Simulation summary

* thermal Rh ALD on Rh(111) (Rh(hfac)(CO)2/purge/Al(CH3)3/purge), doses: 10 Pa for 2 s then 100 Pa for 10 s, with 5 s purges, hfac: hexafluoroacetylacetonate: a mean-field microkinetic model on rev-vdW-DF2 (worse than guessing on published processes) (remark: this model missed its lab check; the model has no sink for the precursor's carbon, so any that stays limits growth; saturation is unsure, as dense layers rebuild the surface; the cycles deposit an excess of the co-reactant's metal, with solid C favoured; the co-reactant alone keeps depositing its own metal) net Rh GPC at 400 °C 0.00 atoms/nm²